Simulation summary

We ran r2SCAN+rVV10 on trigonal Si3N4(10-10) with a Ti2AlC(0001) overlayer and found that its shortest nearest-neighbor distance across the interface is 2.06 Å and its interfacial dipole shift is -1.13 eV. We ran r2SCAN+rVV10 on CdCl2(0001) with an YB4(110) overlayer and found that its shortest nearest-neighbor distance across the interface is 2.75 Å and its interfacial dipole shift is -1.21 eV.